Task: estimate the r2SCAN+rVV10 result for Hf$_{2}$GeSb$_{3}$ (space group P$\bar{4}$m2).
Answer: modulus of rigidity 53 GPa and Young's modulus E 135 GPa